First-principles data

When a rhodium atom occupying a zinc lattice site in wurtzite ZnO (charge +2, spin 1/2, about Cs symmetry, nucleus: Zn with 4 O at 1.92 to 2.09 Å, 3.0 Å from the atom with the most spin, mean of 2 alike) is calculated with PBEsol on HSE06 geometries, the quadrupole coupling eQVzz/h of ⁶⁷Zn is 30.4 MHz and the net spin on the atom (in its Voronoi cell) is 0.000 electrons.
When a manganese atom occupying a gallium lattice site neighboring a zinc atom occupying a gallium lattice site in alpha-GaN (charge +1, spin 1, about Cs symmetry, nucleus: Zn with 4 N at 1.99 to 2.18 Å, part of the defect, 3.24 Å from the atom with the most spin) is calculated with HSE06, the quadrupole coupling eQVzz/h of ⁶⁷Zn is 30.7 MHz, the field-gradient asymmetry η is 0.09, the net spin on the atom (in its Voronoi cell) is 0.004 electrons, the net s spin on the atom (in its PAW sphere) is 0.002 electrons, the net p spin on the atom (in its PAW sphere) is 0.003 electrons and the net d spin on the atom (in its PAW sphere) is -0.002 electrons.
We ran r2SCAN on HSE06 geometries on a zinc atom occupying an indium lattice site neighboring a fluorine interstitial defect in c-In2O3 (charge -1, spin 1/2, on the In site with 6 O at a mean 2.18 Å, about C1 symmetry, nucleus: Zn with 6 O at 2.01 to 2.28 Å, part of the defect, 2.01 Å from the atom with the most spin) and found that its quadrupole coupling eQVzz/h of ⁶⁷Zn is -17.9 MHz and its net spin on the atom (in its Voronoi cell) is 0.005 electrons.
When a zinc interstitial defect in zinc-blende Si0.5Ge0.5 (F-43m) (an ordered alloy, charge +1, spin 1/2, about Td symmetry, nucleus: Zn with 4 Si at 2.50 Å and 6 Ge at 2.83 Å, part of the defect and with the most spin) is calculated with PBEsol on HSE06 geometries (remark: another electronic state than HSE06's; not a gapped ground state in this method), the quadrupole coupling eQVzz/h of ⁶⁷Zn is 0.00 MHz and the net spin on the atom (in its Voronoi cell) is 0.001 electrons.
We ran PBEsol on HSE06 geometries on a zinc atom occupying an yttrium lattice site in cubic Y2O3 (Ia-3) (charge +2, spin 3/2, on the Y site with 6 O at a mean 2.28 Å, about C3 symmetry, nucleus: Zn with 3 O at 1.94 Å, part of the defect, 2.91 Å from the atom with the most spin) (remark: a lower, rearranged state exists; the ground state is unsure) and found that its quadrupole coupling eQVzz/h of ⁶⁷Zn is 56.9 MHz and its net spin on the atom (in its Voronoi cell) is 0.000 electrons.